Calculated properties

r²SCAN ΔSCF predicts that a nearest-neighbor In<sub>Si</sub>–Au<sub>Si</sub> pair in Si (charge -2, atom: Si with 3 Si at 2.32 to 2.35 Å and 1 Au at 2.35 Å, 2.4 Å from the defect) (remark: such values missed their lab check; one k-point can split like atoms by about 0.3 eV; the frozen core may make Si's shifts 10 to 20% too large) has an E<sub>B</sub>(Si 2p) − E<sub>B</sub>(Si 2p, perfect crystal) of -1.17 eV, a Si 2p initial-state CLS vs. defect-free bulk of -1.09 eV and a ΔE<sub>B</sub>(Si 2p) due to final-state effects (vs. the pristine host) of -0.08 eV.

RPBE gives off-center C on Cu's site in Cu2Al3 [P-3m1] (remark: not checked against measurements; may depend on the cell's size) a ΔE<sub>f</sub> relative to the most stable C site (Cu-rich limit set by E<sub>f</sub> = 0 for a native defect) of 0.00 eV, a ΔE<sub>f</sub> relative to the most stable C site (Al-rich limit set by E<sub>f</sub> = 0 for a native defect) of 0.00 eV and a formation energy relative to the most stable C site, at the midpoint of the chemical potential range of 0.00 eV.

DFT (LDA) predicts that a bilayer of α-In2Se3-type In2S3 (fourfold side down) on α-In2Se3-type In2S3 (fourfold side up) midway between AcBbA BcCaB and AcBbA CaAbC stacking (sites labeled bottom to top, uppercase for anions and lowercase for cations) (remark: not checked against measurements; a layer's own planes slip at some shifts, so it may keep its form only by symmetry) has a ΔE relative to AcBbA BcCaB stacking of 20.57 meV per unit cell and a vdW gap d<sub>vdW</sub> (atomic plane to atomic plane) of 2.975 Å.

DFT-r2SCAN gives Ga lattice diffusion in face-centred cubic Al (remark: this method missed its lab check) an activation energy of diffusion, E<sub>a</sub>, with any defect formation energy included of 1.42 eV.

optB88-vdW//r²SCAN+rVV10 predicts that the reaction C2H3O2* + NH3 → AcOH + NH2* at a full inhibitor layer of acetic acid (bound by AcOH → C2H3O2* + ½ H2; 6.7 per nm²) on clean Cu(111) surface (lateral cell area: 1.48 nm²) (remark: r2SCAN+rVV10 missed its lab check on layers' densities and losses) has a reaction energy from the separated reactants to the separated products, with the surface annealed of 0.73 eV.

optB88-vdW//rev-vdW-DF2 gives the BCl(a) → B(a) + Cl(a) dissociation step on the Mo(110) facet (remark: not checked against measurements) a reaction energy for separately adsorbed reactants and products of -0.68 eV.

LAK on r²SCAN geometries predicts that an O atom (neighbours Ga at 1.89 Å (which has 4 O), Ga at 1.90 Å (4 O), Ga at 2.10 Å (4 O); 3.03 Å from the defect) at an O vacancy (charge +1; the missing O was bonded to 3 Ga; nearest metals Ga at 1.5 Å, Ga at 1.9 Å, Ga at 2.2 Å, Ga at 3.2 Å and Ga at 3.6 Å) in a-GaZnO (Ga:Zn = 5:1) (remark: a learned potential made the glass; this form is never the stable one in HSE06) has a site-projected s spin magnetisation (PAW sphere) of 0.009 electrons and a p-orbital spin population in the atom's PAW sphere of 0.061 electrons.

DD-PBE0 predicts that substitutional F at the O site in low-density amorphous InGaZnO<sub>4</sub> (ρ = 5.53 g/cm³) (original O coordination: 1 Ga at 1.83 Å, 2 Zn at 1.98 and 2.49 Å, 1 In at 2.16 Å, electron chemical potential at the CBM, referred to half a molecule each of F<sub>2</sub> and O<sub>2</sub>) (remark: a learned potential made the glass; not checked against measurements; one site in one model) has an E<sub>form</sub>, charge state +1 of -0.09 eV and an E<sub>form</sub>, charge state -1 of 0.39 eV.

scalar-relativistic ωB97M-V predicts that an isolated pair of neutral Al and P atoms (lowest electronic state found, spin-unrestricted) (remark: unlike r2SCAN's) has a number of excess majority-spin electrons at a distance of 0.125 Å of 2 and a number of excess majority-spin electrons at a distance of 0.4 Å of 2.

ωB97M-V//ωB97X-D3(BJ) predicts that the gas-phase dissociation SiMeF → SiMe + F (remark: not checked against measurements) has a ΔE<sub>diss</sub>(0 K) of 6.39 eV.

ωB97X-D3(BJ) gives the complex of AlClF<sub>2</sub> with BCl<sub>2</sub>F formed when AlF<sub>3</sub> and BCl<sub>3</sub> exchange ligands in the gas phase (multiplicity = 1) an Al-F bond length (bond that breaks during the reaction) of 3.51 Å, a Mayer bond index of the Al-F bond that the reaction cleaves of 0.00, a B-Cl bond length (bond that breaks during the reaction) of 4.13 Å, a Mayer bond index of the B-Cl bond that the reaction cleaves of 0.00, a distance between the Al and Cl atoms that become bonded in the reaction of 2.07 Å and a Mayer bond order of the new Al–Cl bond made by the reaction of 1.26.

ωB97X-D3(BJ) gives gaseous MoH(CO)⁺ (quintet, cation of: carbonylhydridomolybdenum) a distance between Mo and H of 1.666 Å, a distance between Mo and C of 2.127 Å and a C-Mo-H bond angle of 78 deg.

r²SCAN+rVV10 gives Pt(110) + 1.1 Cl/nm² (adsorbed on the bare surface) (lateral cell area of 0.87 nm²) (remark: its electronic state is in doubt; r2SCAN+rVV10's magnetism here may be an artefact) a n<sub>bb</sub>,broken per simulation cell of 0.0.

r²SCAN-D4//ωB97X-D3(BJ) predicts that the H<sub>2</sub>O⁺ + Ru(CO)<sub>4</sub> + 2e⁻ fragmentation channel of gas-phase Ru(CO)<sub>4</sub>(OH<sub>2</sub>) under electron impact (remark: not checked against measurements) has a 0 K thermochemical threshold energy of 12.73 eV.

r²SCAN+rVV10 predicts that the band of the Si-O stretch of OH bonded to Si (mixed with the motion of the slab's own bonds; bend of OH bonded to Si; 3 modes per cell) at the reacting site after the step Hf-O-H* + HfCl4 → Hf-O-HfCl3* + HCl (earlier: HfCl4 binds at O-H and loses Cl as HCl, then H2O replaces the grafted group's Cl with OH, releasing HCl (three times)) on OH-terminated α-cristobalite SiO<sub>2</sub>(101) with 4.9 single Si-OH groups per nm² (lateral cell size 1.6 nm²) (remark: such values missed their lab check in r2SCAN+rVV10; the product may have lower forms) has a harmonic vibrational frequency (intensity-weighted average) of 963 cm-1 and a harmonic wavenumber after deuteration (H → D) of 939 cm-1.

LAK with a full core hole on r²SCAN geometries predicts that an O atom (neighbours In at 2.06 Å (which has 6 O), In at 2.08 Å (6 O), In at 2.11 Å (6 O)) in amorphous In-Ga-Zn oxide (In:Ga:Zn = 4:1:1) (defect-free, quenched sample 3, 1 eV broadening, energy scale calibrated to ZnO's measured peak) (remark: not checked against measurements; a learned potential made the glass) has an O K-edge σ<sub>abs</sub> at peak 1 of 2 of 0.71 Mb and an O K-edge absorption cross section at the 2nd of 2 peaks of 0.85 Mb.